Crystal; Space group; System; Method; Result
O9 P3 Y1; C2221, orthorhombic; -; r2SCAN; magnetic moment per atom 0.00 μ_B/atom
B2 Cs1 O5 Tl1 Zn1; P-1, triclinic; -; r2SCAN; volume per atom 16.4 Å^3/atom
F1 O1 Sc1; R-3m, rhombohedral; -; r²SCAN+rVV10; theoretical smallest direct band-gap energy Eg,dir 4.96 eV
Hf2 N1 (121) surface; Pnnm, orthorhombic; -; r2SCAN; surface energy σ 2.44 J/m2
Ge1 Mo2 N1; P-6m2, hexagonal; -; r2SCAN; "theoretical density 9.09 g/cm3; cohesive energy Ec 5.13 eV/atom; DOS at EF 0.696 per eV per atom"
LaIrIn; P63/mmc; -; r2SCAN; enthalpy of formation -0.61 eV/atom
Ga3AlN4; Pmn21; -; HSE06; enthalpy of formation -0.65 eV/atom
S7 Se2; C2, monoclinic; -; r²SCAN+rVV10; "theoretical density 2.37 g/cm3; cohesive energy Ec 2.96 eV/atom"
Nb1 O12 Y6; R-3, rhombohedral; -; r2SCAN; "particle elongation (Gibbs–Wulff construction) 1.01; flatness of the equilibrium crystal habit 1; Wulff area ratio A_{hkl}/A_total for the dominant form 74 %; average surface energy γ_avg of the Wulff particle 0.88 J/m2; 5 nm particle formation energy -3.508 eV/atom; equilibrium morphology sphericity 0.85"
Cu1 S7 Sn1 Y3 (10-10) surface; P63, hexagonal; -; r2SCAN; VBM depth below vacuum 5.81 eV
AlSbO4; Pna21; -; HSE06; theoretical band gap 3.96 eV
LiMg2InTe4; I-42m; (102) surface; r²SCAN+rVV10; surface energy σ 0.46 J/m2
N3 Ta1 Yb2 (101) surface; C2/c, monoclinic; -; r2SCAN; work function φ 3.10 eV
Sr2FeTiO6; R-3m; neutral O vacancy; r²SCAN+U; ΔM_tot per vacancy 2 μ_B
Sc2(SeO3)3; P63/m; -; r²SCAN+rVV10; "theoretical density 3.68 g/cm3; energy above the convex hull of competing phases -16 meV/atom; cohesive energy Ec 4.99 eV/atom"
At1 Cu1 In31 P31; R3m, rhombohedral; -; r²SCAN+rVV10; volume per atom 25.6 Å^3/atom
Al1 Na1 P2 Sn1; R3m, rhombohedral; -; r²SCAN+rVV10; theoretical band gap 1.08 eV
ilmenite-type ZnGeO3; R-3; (0001) surface, against: InP; HSE06, as a correction to r²SCAN+rVV10; "HSE06 ionization potential 7.52 eV; E_vac − EC (HSE06) 3.08 eV"
double perovskite Ba2MgTeO6; -; -; r2SCAN; magnetic moment per atom 0.00 μ_B/atom
B1 Mg2 (0001) surface; P-3m1, trigonal; -; r2SCAN; surface energy σ 0.67 J/m2
Mg3 Sc2 Sn3 (10-10) surface; P63/mcm, hexagonal; -; r2SCAN; work function φ 3.59 eV
As1 Ga1 Ge1 O6 (0001) surface; P312, trigonal; atoms: as cut; r²SCAN+rVV10; "IE (semilocal DFT) 6.80 eV; electron affinity (semilocal DFT) 4.17 eV"
Ag3 Na1 O6 Th2 (100) surface; C2/m, monoclinic; -; r2SCAN; surface energy σ 0.64 J/m2
Bi1 S3 Sc1; Pnma, orthorhombic; -; HSE06; theoretical band gap 2.36 eV